Formula; Space group; Case; Method; Result
Mg2La; P63/mmc; -; N12-SX; density of states N(E) averaged over approximately E_F ± 0.4 eV 0.799 states/eV per atom
rhombohedral Zr2Ti2VC5; R-3m; neutral missing vanadium atom (Va_V), 40-atom cell, μ_i = μ_i(pure element); DFT-PBEsol; defect formation energy 7.04 eV
SrIr5Zn7; C2; -; r2SCAN-L; density of states N(E) averaged over approximately E_F ± 0.4 eV 0.558 states/eV per atom
monoclinic RuInI6; C2; -; MACE-MPA-0+D3(BJ) (machine-learned potential); volume per atom 34.4 Å³/atom